{"formula": "Hf4ZrN5", "sg": "R-3m, No. 166", "xc": "DFT-r2SCAN", "volume [Å³/atom]": 11.7}
{"formula": "Ge4Se3S", "sg": "P-1", "xc": "r²SCAN+rVV10", "volume [Å³/atom]": 23.0}